{"formula": "SiS2-type BeCl2", "xc": "r2SCAN+rVV10", "binding energy of chains [meV/Å]": 85, "binding energy of chains without the dispersion term [meV/Å]": 21}
{"formula": "RuOF3", "sg": "Immm", "xc": "r²SCAN", "binding energy of chains [meV/Å]": 63}